| Formula | Symmetry | System | Method | Result |
|---|---|---|---|---|
| Ru2IrNiSi8 | P2/m | +1% biaxial strain in the (001) plane, other dimensions held | r2SCAN meta-GGA | mean nearest-neighbor separation 2.391 angstrom; shortest Si–X distance (X in the first shell) 2.345 angstrom; longest Si bond length in the first coordination shell 2.974 angstrom |
| Ge2Sc2Te5 | P-3m1 | ε_biax = -1.2% in the (0001) plane | DFT-LDA | calculated lowest direct band-gap energy E_dir 0.850 eV |
| Al6MoNb | C2/m | P = 8 GPa | DFT-LDA | N(E) within ~0.2 eV of EF 0.407 states/eV per atom |
| CrLa2MnS6 | Fm-3m | at the lattice parameters of La2TiMnS6 | DFT-LDA | net magnetization 0.7 μ_B/atom |